Simulation summary

According to r2SCAN, Pd8In2Te (P4/mmm) has a plasma energy ħω_p of 3.12 eV, a root-mean-square Fermi velocity of 4.90 ×10⁵ m/s, a ρ·λ of 28.5 ×10⁻¹⁶ Ω m², a plasma frequency along the direction where it is lowest of 3.04 eV, an ω<sub>p</sub>,max of 3.28 eV and a ρ<sub>0λ</sub> along the best axis of 27.2 ×10⁻¹⁶ Ω m².

According to r2SCAN, Hf2ZrC3 (Pnma) has a plasma energy ħω_p of 3.33 eV, a root-mean-square Fermi velocity of 6.65 ×10⁵ m/s, a ρ·λ of 31.3 ×10⁻¹⁶ Ω m², a plasma frequency along the direction where it is lowest of 3.29 eV, an ω<sub>p</sub>,max of 3.37 eV and a ρ<sub>0λ</sub> along the best axis of 30.9 ×10⁻¹⁶ Ω m².

According to r2SCAN, tetragonal ordered Hf<sub>0.5</sub>Zr<sub>0.5</sub>Zn (P4/mmm) has a plasma energy ħω_p of 2.18 eV, a root-mean-square Fermi velocity of 4.32 ×10⁵ m/s, a ρ·λ of 46.5 ×10⁻¹⁶ Ω m², a plasma frequency along the direction where it is lowest of 2.09 eV, an ω<sub>p</sub>,max of 2.23 eV and a ρ<sub>0λ</sub> along the best axis of 44.7 ×10⁻¹⁶ Ω m².

According to r2SCAN, Ag4Zn3Ga (P4/mmm) has a plasma energy ħω_p of 8.07 eV, a root-mean-square Fermi velocity of 13.3 ×10⁵ m/s, a ρ·λ of 10.4 ×10⁻¹⁶ Ω m², a plasma frequency along the direction where it is lowest of 7.56 eV, an ω<sub>p</sub>,max of 8.31 eV and a ρ<sub>0λ</sub> along the best axis of 9.85 ×10⁻¹⁶ Ω m².

At the r2SCAN level, SrCa2Si6 (C2/m) shows a plasma energy ħω_p of 2.94 eV, a root-mean-square Fermi velocity of 6.77 ×10⁵ m/s, a ρ·λ of 40.1 ×10⁻¹⁶ Ω m², a plasma frequency along the direction where it is lowest of 2.36 eV, an ω<sub>p</sub>,max of 3.19 eV and a ρ<sub>0λ</sub> along the best axis of 34.2 ×10⁻¹⁶ Ω m².

According to r2SCAN, cubic GaNd<sub>3</sub> (Pm-3m) has a plasma energy ħω_p of 4.08 eV, a root-mean-square Fermi velocity of 3.67 ×10⁵ m/s and a ρ·λ of 12.0 ×10⁻¹⁶ Ω m².

At the r2SCAN level, tetragonal ordered Mg<sub>0.8</sub>Zn<sub>0.2</sub>Pd (P4/mmm) shows a plasma energy ħω_p of 6.38 eV, a root-mean-square Fermi velocity of 8.86 ×10⁵ m/s, a ρ·λ of 12.2 ×10⁻¹⁶ Ω m², a plasma frequency along the direction where it is lowest of 5.88 eV, an ω<sub>p</sub>,max of 7.27 eV and a ρ<sub>0λ</sub> along the best axis of 10.7 ×10⁻¹⁶ Ω m².

At the r2SCAN level, orthorhombic Al<sub>9</sub>Pd<sub>2</sub>Sc<sub>3</sub> (Immm) shows a plasma energy ħω_p of 2.72 eV, a root-mean-square Fermi velocity of 3.29 ×10⁵ m/s, a ρ·λ of 26.0 ×10⁻¹⁶ Ω m², a plasma frequency along the direction where it is lowest of 2.55 eV, an ω<sub>p</sub>,max of 2.94 eV and a ρ<sub>0λ</sub> along the best axis of 18.7 ×10⁻¹⁶ Ω m².

At the r2SCAN level, rhombohedral Tc<sub>2</sub>O<sub>3</sub>F<sub>3</sub> (R-3) shows a plasma energy ħω_p of 2.18 eV, a root-mean-square Fermi velocity of 2.73 ×10⁵ m/s, a ρ·λ of 31.3 ×10⁻¹⁶ Ω m², a plasma frequency along the direction where it is lowest of 0.71 eV, an ω<sub>p</sub>,max of 2.62 eV and a ρ<sub>0λ</sub> along the best axis of 21.7 ×10⁻¹⁶ Ω m².

According to r2SCAN, orthorhombic Rh<sub>5</sub>Mo<sub>3</sub> (Cmmm) has a plasma energy ħω_p of 4.84 eV, a root-mean-square Fermi velocity of 4.07 ×10⁵ m/s, a ρ·λ of 9.47 ×10⁻¹⁶ Ω m², a plasma frequency along the direction where it is lowest of 4.66 eV, an ω<sub>p</sub>,max of 4.95 eV and a ρ<sub>0λ</sub> along the best axis of 9.12 ×10⁻¹⁶ Ω m².

At the r2SCAN level, rhombohedral Zn<sub>6</sub>RhNiBa<sub>2</sub> (R-3m) shows a plasma energy ħω_p of 2.61 eV, a root-mean-square Fermi velocity of 3.91 ×10⁵ m/s, a ρ·λ of 30.2 ×10⁻¹⁶ Ω m², a plasma frequency along the direction where it is lowest of 2.22 eV, an ω<sub>p</sub>,max of 3.25 eV and a ρ<sub>0λ</sub> along the best axis of 20.7 ×10⁻¹⁶ Ω m².

At the r²SCAN+rVV10 level, A7 P (R-3m) shows a plasma energy ħω_p of 3.46 eV, a root-mean-square Fermi velocity of 7.45 ×10⁵ m/s, a ρ·λ of 36.4 ×10⁻¹⁶ Ω m², a plasma frequency along the direction where it is lowest of 2.82 eV, an ω<sub>p</sub>,max of 3.74 eV and a ρ<sub>0λ</sub> along the best axis of 32.2 ×10⁻¹⁶ Ω m².

According to r2SCAN, LaAg2Zn5 (Immm) has a plasma energy ħω_p of 5.47 eV, a root-mean-square Fermi velocity of 6.89 ×10⁵ m/s, a ρ·λ of 11.9 ×10⁻¹⁶ Ω m², a plasma frequency along the direction where it is lowest of 4.27 eV, an ω<sub>p</sub>,max of 6.24 eV and a ρ<sub>0λ</sub> along the best axis of 8.84 ×10⁻¹⁶ Ω m².

At the r2SCAN level, Ag2MnS3 (Cc) shows a plasma energy ħω_p of 2.07 eV, a root-mean-square Fermi velocity of 3.00 ×10⁵ m/s, a ρ·λ of 37.5 ×10⁻¹⁶ Ω m², a plasma frequency along the direction where it is lowest of 1.86 eV, an ω<sub>p</sub>,max of 2.26 eV and a ρ<sub>0λ</sub> along the best axis of 32.5 ×10⁻¹⁶ Ω m².

At the r2SCAN level, orthorhombic Ga<sub>2</sub>Ta<sub>4</sub>C (Pbam) shows a plasma energy ħω_p of 3.52 eV, a root-mean-square Fermi velocity of 4.52 ×10⁵ m/s, a ρ·λ of 18.7 ×10⁻¹⁶ Ω m², a plasma frequency along the direction where it is lowest of 2.07 eV, an ω<sub>p</sub>,max of 5.27 eV and a ρ<sub>0λ</sub> along the best axis of 8.47 ×10⁻¹⁶ Ω m².

According to r2SCAN, orthorhombic Au<sub>2</sub>Cu<sub>3</sub>Ge (Cmmm) has a plasma energy ħω_p of 5.82 eV, a root-mean-square Fermi velocity of 8.13 ×10⁵ m/s, a ρ·λ of 12.5 ×10⁻¹⁶ Ω m², a plasma frequency along the direction where it is lowest of 4.91 eV, an ω<sub>p</sub>,max of 6.78 eV and a ρ<sub>0λ</sub> along the best axis of 9.38 ×10⁻¹⁶ Ω m².

At the r2SCAN level, orthorhombic In<sub>2</sub>Rh<sub>3</sub>Zr (Cmmm) shows a plasma energy ħω_p of 3.32 eV, a root-mean-square Fermi velocity of 3.78 ×10⁵ m/s, a ρ·λ of 18.2 ×10⁻¹⁶ Ω m², a plasma frequency along the direction where it is lowest of 1.56 eV, an ω<sub>p</sub>,max of 4.22 eV and a ρ<sub>0λ</sub> along the best axis of 11.5 ×10⁻¹⁶ Ω m².

According to r2SCAN, tetragonal ZnRh<sub>5</sub>Fe<sub>2</sub> (I4/mmm) has a plasma energy ħω_p of 2.98 eV, a root-mean-square Fermi velocity of 2.58 ×10⁵ m/s, a ρ·λ of 16.2 ×10⁻¹⁶ Ω m², a plasma frequency along the direction where it is lowest of 2.39 eV, an ω<sub>p</sub>,max of 3.23 eV and a ρ<sub>0λ</sub> along the best axis of 14.1 ×10⁻¹⁶ Ω m².

According to r2SCAN, monoclinic Zr<sub>6</sub>Sb<sub>2</sub>N (C2/m) has a plasma energy ħω_p of 2.78 eV, a root-mean-square Fermi velocity of 3.40 ×10⁵ m/s, a ρ·λ of 22.5 ×10⁻¹⁶ Ω m², a plasma frequency along the direction where it is lowest of 1.89 eV, an ω<sub>p</sub>,max of 3.70 eV and a ρ<sub>0λ</sub> along the best axis of 13.1 ×10⁻¹⁶ Ω m².

According to r2SCAN, CaNiCN (P4/nmm) has a plasma energy ħω_p of 3.14 eV, a root-mean-square Fermi velocity of 3.61 ×10⁵ m/s, a ρ·λ of 19.1 ×10⁻¹⁶ Ω m², a plasma frequency along the direction where it is lowest of 2.60 eV, an ω<sub>p</sub>,max of 3.38 eV and a ρ<sub>0λ</sub> along the best axis of 17.3 ×10⁻¹⁶ Ω m².

According to r2SCAN, orthorhombic ZnMg<sub>5</sub>Y<sub>6</sub> (Cmmm) has a plasma energy ħω_p of 3.00 eV, a root-mean-square Fermi velocity of 2.85 ×10⁵ m/s, a ρ·λ of 17.1 ×10⁻¹⁶ Ω m², a plasma frequency along the direction where it is lowest of 2.92 eV, an ω<sub>p</sub>,max of 3.09 eV and a ρ<sub>0λ</sub> along the best axis of 15.9 ×10⁻¹⁶ Ω m².

According to r2SCAN, hexagonal Sn<sub>3</sub>CuRu<sub>2</sub>Mg<sub>3</sub> (P-62m) has a plasma energy ħω_p of 3.37 eV, a root-mean-square Fermi velocity of 4.24 ×10⁵ m/s, a ρ·λ of 20.5 ×10⁻¹⁶ Ω m², a plasma frequency along the direction where it is lowest of 3.15 eV, an ω<sub>p</sub>,max of 3.48 eV and a ρ<sub>0λ</sub> along the best axis of 20.2 ×10⁻¹⁶ Ω m².

According to r2SCAN, Dy4CoCd (F-43m) has a plasma energy ħω_p of 1.81 eV, a root-mean-square Fermi velocity of 2.11 ×10⁵ m/s and a ρ·λ of 33.7 ×10⁻¹⁶ Ω m².

According to r²SCAN+rVV10, tetragonal Ag<sub>3</sub>Ba<sub>2</sub>LiSb<sub>4</sub> (P-4m2) has a plasma energy ħω_p of 4.16 eV, a root-mean-square Fermi velocity of 7.55 ×10⁵ m/s, a ρ·λ of 23.5 ×10⁻¹⁶ Ω m², a plasma frequency along the direction where it is lowest of 1.41 eV, an ω<sub>p</sub>,max of 4.99 eV and a ρ<sub>0λ</sub> along the best axis of 16.7 ×10⁻¹⁶ Ω m².

At the r²SCAN+rVV10 level, monoclinic TiCu<sub>2</sub>Na<sub>2</sub>Te<sub>4</sub> (C2/m) shows a plasma energy ħω_p of 0.92 eV, a root-mean-square Fermi velocity of 2.53 ×10⁵ m/s, a ρ·λ of 157 ×10⁻¹⁶ Ω m², a plasma frequency along the direction where it is lowest of 0.54 eV, an ω<sub>p</sub>,max of 1.21 eV and a ρ<sub>0λ</sub> along the best axis of 99.4 ×10⁻¹⁶ Ω m².

According to r2SCAN, tetragonal AlGaIr<sub>2</sub>Ni<sub>2</sub>Ti<sub>2</sub> (P-4m2) has a plasma energy ħω_p of 1.93 eV, a root-mean-square Fermi velocity of 2.46 ×10⁵ m/s, a ρ·λ of 37.0 ×10⁻¹⁶ Ω m², a plasma frequency along the direction where it is lowest of 1.83 eV, an ω<sub>p</sub>,max of 2.12 eV and a ρ<sub>0λ</sub> along the best axis of 28.6 ×10⁻¹⁶ Ω m².

At the r2SCAN level, Sr3Au4Ge4 (Immm) shows a plasma energy ħω_p of 3.91 eV, a root-mean-square Fermi velocity of 5.64 ×10⁵ m/s, a ρ·λ of 19.1 ×10⁻¹⁶ Ω m², a plasma frequency along the direction where it is lowest of 3.27 eV, an ω<sub>p</sub>,max of 4.44 eV and a ρ<sub>0λ</sub> along the best axis of 15.9 ×10⁻¹⁶ Ω m².

According to r2SCAN, orthorhombic Al<sub>6</sub>ZnAg<sub>5</sub> (Cmmm) has a plasma energy ħω_p of 7.73 eV, a root-mean-square Fermi velocity of 10.4 ×10⁵ m/s, a ρ·λ of 9.02 ×10⁻¹⁶ Ω m², a plasma frequency along the direction where it is lowest of 7.56 eV, an ω<sub>p</sub>,max of 8.00 eV and a ρ<sub>0λ</sub> along the best axis of 8.38 ×10⁻¹⁶ Ω m².

At the r2SCAN level, rhombohedral In<sub>2</sub>YbP<sub>2</sub> (R-3m) shows a plasma energy ħω_p of 0.81 eV, a root-mean-square Fermi velocity of 3.33 ×10⁵ m/s, a ρ·λ of 270 ×10⁻¹⁶ Ω m², a plasma frequency along the direction where it is lowest of 0.69 eV, an ω<sub>p</sub>,max of 1.02 eV and a ρ<sub>0λ</sub> along the best axis of 178 ×10⁻¹⁶ Ω m².

According to r2SCAN, Mg6In2N (Fm-3m) has a plasma energy ħω_p of 5.30 eV, a root-mean-square Fermi velocity of 7.37 ×10⁵ m/s and a ρ·λ of 13.6 ×10⁻¹⁶ Ω m².

At the r2SCAN level, rhombohedral AlGaAg<sub>2</sub>Y<sub>4</sub> (R-3m) shows a plasma energy ħω_p of 2.85 eV, a root-mean-square Fermi velocity of 3.48 ×10⁵ m/s, a ρ·λ of 22.2 ×10⁻¹⁶ Ω m², a plasma frequency along the direction where it is lowest of 2.84 eV, an ω<sub>p</sub>,max of 2.87 eV and a ρ<sub>0λ</sub> along the best axis of 22.1 ×10⁻¹⁶ Ω m².

At the r2SCAN level, tetragonal ZnNb<sub>4</sub>Ti (P4/mmm) shows a plasma energy ħω_p of 4.89 eV, a root-mean-square Fermi velocity of 3.47 ×10⁵ m/s, a ρ·λ of 7.80 ×10⁻¹⁶ Ω m², a plasma frequency along the direction where it is lowest of 3.56 eV, an ω<sub>p</sub>,max of 5.43 eV and a ρ<sub>0λ</sub> along the best axis of 6.25 ×10⁻¹⁶ Ω m².